1. monoclinic Hf3TaS2Te3Se3 in Pm: r2SCAN+D3(BJ) formation energy -1.2 eV per atom